First-principles data

When PdCu2Ge (Fmmm) is calculated with r2SCAN meta-GGA, the mean atoms-in-molecules (AIM) basin volume for Cu is 11.6 Å³, the mean atoms-in-molecules (AIM) basin volume for Pd is 15.8 Å³ and the mean atoms-in-molecules (AIM) basin volume for Ge is 14.2 Å³.

When Sn4Pd2La3 (C2/m) is calculated with r2SCAN meta-GGA, the mean atoms-in-molecules (AIM) basin volume for La is 24.3 Å³, the mean atoms-in-molecules (AIM) basin volume for Pd is 22.9 Å³ and the mean atoms-in-molecules (AIM) basin volume for Sn is 30.3 Å³.

When Pt2PdMg3Y3 (P-62m) is calculated with r2SCAN meta-GGA, the mean atoms-in-molecules (AIM) basin volume for Y is 16.5 Å³, the mean atoms-in-molecules (AIM) basin volume for Mg is 7.6 Å³, the mean atoms-in-molecules (AIM) basin volume for Pd is 42.2 Å³ and the mean atoms-in-molecules (AIM) basin volume for Pt is 38.7 Å³.

We ran r2SCAN+rVV10 on Sn2ScNaF8 (P-1) and found that its mean atoms-in-molecules (AIM) basin volume for Na is 8.5 Å³, its mean atoms-in-molecules (AIM) basin volume for Sc is 8.2 Å³, its mean atoms-in-molecules (AIM) basin volume for Sn is 24.0 Å³ and its mean atoms-in-molecules (AIM) basin volume for F is 15.9 Å³.